DFT results

Formula  System  Method  Remark  Al 2p3/2 core ionization energy (relative to the vacuum level of the surface with no adsorbate, calibrated using one experimental peak) [eV]
amorphous Al2O3 surface at a coverage of 7.2 F atoms per nm²  surface Al atom (bonded to 2 F and 3 O; 1.6 Å below the adsorbate-free surface's top heavy atom; one of 2 alike) beside reacted BCl3 (split into BCl2 (on O) and Cl (on Al)), adsorption density 0.90 nm⁻²  PBEsol ΔSCF on r²SCAN+rVV10 geometries  its lab check passed, but had no case like this; one small patch, and a learned potential made the glass; the surface is metastable, as it has a lower form; its calibration, in a metal, may not carry over; other products may be lower  81.64